First-principles data

Compound & System & Functional & Remark & Alloy formation energy referenced to the corresponding BiBr$_3$ and BiCl$_3$ sheets [meV/atom] \\
\hline
Bi$_2$Br$_3$Cl$_3$ & 2D sheet & PET-OMAD-S (machine-learned potential) & doubtful: the cell and its end members may not have kept one structure & 0.491 \\
Bi$_2$BrCl$_5$ & 2D sheet & PET-OMAD-S (machine-learned potential) & doubtful: the cell and its end members may not have kept one structure & 0.304 \\